{"formula": "LaTaN3", "sg": "P21/c", "xc": "DFT (r2SCAN)", "volume [Å3/atom]": 13.7}
{"formula": "HfZr2In3", "sg": "Cmmm", "xc": "DFT (r2SCAN)", "volume [Å3/atom]": 21.7}
{"formula": "BaRuF6", "sg": "P-1, No. 2", "xc": "DFT (r2SCAN)", "volume [Å3/atom]": 14.2}
{"formula": "Li6MnFe3(PO4)6", "sg": "P1, No. 1", "xc": "r2SCAN+U", "volume [Å3/atom]": 11.1}
{"formula": "K2ThSb2O6", "sg": "P-3m1, No. 164", "xc": "r2SCAN+rVV10", "volume [Å3/atom]": 21.0}
{"formula": "NbMo", "sg": "Pm-3m, No. 221", "xc": "DFT (r2SCAN)", "volume [Å3/atom]": 16.7}
{"formula": "SrPd2In3", "sg": "C2/m, No. 12", "xc": "DFT (r2SCAN)", "volume [Å3/atom]": 23.3}
{"formula": "Ba2Ag3AlSn4", "sg": "P-4m2", "xc": "DFT (r2SCAN)", "volume [Å3/atom]": 26.7}